DFT-r2SCAN gives AsBiIn4PSb in Pm a cell volume per atom of 31.7 Å³ per atom.

SG4 predicts that the (11-20) surface of Ag4Cu3Al in R3m (5.6 Å film) (remark: doubtful: the k-mesh, or the interpolation on it, may be too coarse) has a near-Fermi-level density of states (DOS, window half-width ≈ 0.2 eV) of 0.311 states/eV per atom.

r2SCAN+D3(BJ) gives the P(S) defect (site 3 of 5) in PtS10Sn4 in P-3m1 (1/30 substitution) a cell spin magnetic moment of 1 μB and a maximum local spin moment of 0.447 μB.

vdW-DF-cx predicts that Ba2O4V in I4/mmm has a near-Fermi-level density of states (DOS, window half-width ≈ 0.2 eV) of 0.558 states/eV per atom, a spin polarization P close to the Fermi level of 85.51 % and a maximum local spin moment of 0.709 μB.

BEEF-vdW gives a two-dimensional crystal of tritin tetroxide in P21/c (2-layer slab) a conduction-band effective mass of 0.49 m0.

DFT-r2SCAN gives Mg3CoAu2 in P4/mmm (remark: doubtful: the average over energy may be far from the value at the Fermi level itself, and can even change the other way) a near-Fermi-level density of states (DOS, window half-width ≈ 0.4 eV) of 0.501 states/eV per atom.

DFT-PBEsol gives Nb3Ni8Rh4W in I4/mmm a near-Fermi-level density of states (DOS, window half-width ≈ 0.4 eV) of 0.824 states/eV per atom, a Voigt–Reuss–Hill shear modulus of 114.3 GPa, an isotropic Young's modulus in the Voigt–Reuss–Hill (VRH) scheme of 298.4 GPa, a Γ-point frequency of the computational cell's topmost phonon branch of 261.4 cm^-1, a ΔH_mix relative to WRhNi2 (P4/mmm) and NbRhNi2 (P4/mmm) of 3.467 meV per atom and a Poisson's ratio ν_H in the Hill approximation of 0.305.

optB88-vdW gives a (001)-oriented surface of I3InMn in C2/m (film thickness 10.6 Å) (remark: not the ground state) a net magnetic moment μ of 1.00 Bohr magnetons per atom.

DFT-r2SCAN gives CuLi2NiO4 in P2/m a near-Fermi-level density of states (DOS, window half-width ≈ 0.4 eV) of 0.161 states/eV per atom.

DFT-PBEsol gives PtGeS in Pca21 an E_f of -0.68 eV atom⁻¹.

DFT (LDA) predicts that the (10-10) surface of Cs3F2Cl in P-3m1 (11.4 Å film) has an E_vac − E_VBM of 5.59 eV.

SevenNet-l3i5 (machine-learned potential) predicts that the Lu(Ca) defect in calcium hexafluoroplatinate in R-3 (1/4 substitution) has a substitution energy of -2.38 eV.

Stillinger-Weber (force field) gives a (11-20)-oriented surface of ordered Cd0.8Zn0.2S in R3m (film thickness 8.1 Å) a surface energy of 0.95 J m-2.

r2SCAN+D3(BJ)-ATM predicts that a (110)-oriented surface of BiCa2F in P21/c (film thickness 10.6 Å) has a calculated direct gap E_g,dir of 1.250 eV.

DFT-HSE06 gives a film, in (110) orientation, of strontium pyrovanadate (thickness t ≈ 12 Å (ordered-cell indices)) a calculated VBM–CBM gap of 5.00 eV.

DFT-r2SCAN gives a neutral Ga vacancy in Sc2Co3Ga in R-3m (24-atom cell) a near-Fermi-level density of states (DOS, window half-width ≈ 0.4 eV) of 0.792 states/eV per atom, a spin polarization P close to the Fermi level of -29.20 %, a cell spin magnetic moment of 12.21 μB and a maximum local spin moment of 1.574 μB.

HSE06+D3(BJ) predicts that HfSe8SnTa2 in P2/m has a near-Fermi-level density of states (DOS, window half-width ≈ 0.4 eV) of 0.165 states/eV per atom.

DFT-r2SCAN gives CoFe3Mn4Ni4Pd4 in P2/m a near-Fermi-level density of states (DOS, window half-width ≈ 0.4 eV) of 0.755 states/eV per atom, a spin polarization P close to the Fermi level of -41.08 % and a maximum local spin moment of 3.507 μB.

DFT-HSE06 gives Ag4Pt5 in I4/mmm a calculated VBM–CBM gap of 0.00 eV.

DFT-PBEsol gives the Ga(Si) defect in InLa2Si2 in P4/mbm (1/12 substitution) a substitution energy of 0.15 eV.

TASK gives a film, in (101) orientation, of BaIn3Sr2 (thickness ≈ 8 Å, indexed as {310} in the underlying cubic cell) a near-Fermi-level density of states (DOS, window half-width ≈ 0.2 eV) of 0.516 states/eV per atom.

DFT-HSE06 predicts that a (010)-oriented surface of Cu7Pt5 in C2/m (film thickness 8.1 Å) has a calculated VBM–CBM gap of 0.00 eV.

DFT-PBEsol predicts that the Bi(Sn) defect in Ag3La4Sn in I4/mmm (1/4 substitution) has a near-Fermi-level density of states (DOS, window half-width ≈ 0.4 eV) of 1.032 states/eV per atom.

r2SCAN+D3(BJ)-ATM gives the V(Ga)^{0} defect (site 3 of 3) in Ga3In3SeTe5 in Cm (pure-element reservoirs, 36-atom supercell) a ΔE_f of 2.18 eV.